According to PBEsol, the (001) surface of Ge3Si (P21/m) (13.0 Å film, hydrogen-capped) has an ionization energy of 4.3 eV.
According to PBEsol, the (11-20) surface plane of Cu₂NaKTe₂ (P-3m1, trigonal) (t_film = 6.6 Å) has an ionization energy of 4.4 eV.
At the r2SCAN+D3(BJ) level, a sheet of WMoS2Se2 (C2/m) (3 layers) (remark: doubtful) shows an ionization energy of 4.7 eV.
According to BEEF-vdW, a sheet of VSnPt2Se8 (C2/m) (2 layers) has an ionization energy of 5.5 eV.
According to PBEsol, the (1 0 0) surface plane of SnFr₂I₄ (I4/mmm, tetragonal) (t_film = 9.2 Å) has an ionization energy of 4.6 eV.
At the PBEsol+D3 level, the (1 0 0) surface plane of Cd₂OSe (Pnma, orthorhombic) (t_film = 12.0 Å) shows an ionization energy of 5.1 eV.
At the PBEsol level, the (010) surface of Ba2CN2Br2 (C2/m) (11.5 Å film) shows an ionization energy of 4.6 eV.
According to PBEsol, the (1 1 0) surface plane of K₂RbH₂F (I4/mmm, tetragonal) (t_film = 11.2 Å) has an ionization energy of 3.6 eV.
At the HSE06 level, a (11-20) slab of AlGa₄N₂P₃ (≈7-Å-thick layer with the outermost P substituted by As, indices in the ordered crystal's lattice basis) shows an ionization energy of 5.8 eV.
According to BLYP, a (0001) film of Ge3N4 (about 8 Å thick, with Sb for the outermost N) has an ionization energy of 4.9 eV.
At the PBEsol level, the (10-11) surface plane of Rb₂Sb₂Al₂O₇ (P-3m1, trigonal) (t_film = 12.7 Å) shows an ionization energy of 4.8 eV.
According to mBEEF, the (11-20) surface plane of Cd₃Mg₂S₄Te (R3m, rhombohedral) (t_film = 8.3 Å) has an ionization energy of 6.2 eV.
At the LDA level, the (1 0 0) surface plane of HgCd₂S₂Te (I-4m2, tetragonal) (t_film = 4.3 Å) shows an ionization energy of 5.5 eV.
According to rev-vdW-DF2, a two-dimensional (2D) nanosheet of ZrTl₄Se₄ (C2/m, monoclinic) (2-layer) has an ionization energy of 4.6 eV.
At the LDA level, the (1 0 0) surface plane of LaSeCl (Pnma, orthorhombic) (t_film = 7.5 Å) shows an ionization energy of 5.8 eV.
At the PBEsol level, the (1 0 0) surface plane of CdLi₂SiS₄ (I-4, tetragonal) (t_film = 14.0 Å) shows an ionization energy of 5.7 eV.
According to PBEsol+D3(BJ), the (1 0 0) surface plane of Zn₃MgO₄ (I4/mmm, tetragonal) (t_film = 6.4 Å) has an ionization energy of 4.7 eV.
At the mBEEF level, the (1 0 0) surface plane of SnAg₂BaS₂Se₂ (C2, monoclinic) (t_film = 8.2 Å) shows an ionization energy of 5.5 eV.
According to HSE06+D3(BJ), a sheet of Hf3PtS8 (P2/m) (1 layer) has an ionization energy of 6.8 eV.
At the PBEsol level, the (110) surface of Sr2Nb2O7 (C2/m) (11.2 Å film) shows an ionization energy of 6.2 eV.
According to HSE06, the (0 1 0) surface plane of YLaO₄ (Cm, monoclinic) (t_film = 7.9 Å) has an ionization energy of 4.8 eV.
At the LDA level, the (1 0 0) surface plane of alpha-V₂O₅ (Pmmn, orthorhombic) (t_film = 3.5 Å) shows an ionization energy of 7.9 eV.
At the MS-B86bl level, the (0 0 1) surface plane of SrGeSe₃ (C2/m, monoclinic) (t_film = 4.7 Å) shows an ionization energy of 5.5 eV.
According to HSE06, the (0 1 0) surface plane of CdK₂SbH (P2₁/m, monoclinic) (t_film = 7.2 Å) has an ionization energy of 3.7 eV.